We ran r²SCAN+rVV10 on the etch step (*O)2Si(OH)2 + H2O(g) → (*O)Si(OH)3 + *OH (H2O breaking the Si-O back bond) on amorphous SiO2 surface bearing 4.1 OH per square nanometre (at a site where one Si atom starts bonded to O at 1.60, O at 1.63, O at 1.64, O at 1.64 Å, 1.45 nm² cell) (remark: not checked against measurements; one patch of a glass that a learned potential made; one site of one small amorphous model; the surface is metastable, as it has a lower form) and found that its reaction energy (from the separated reactants to the product) is -0.35 eV and its reaction energy (from the separated reactants to the product, at the best site found) is -0.47 eV.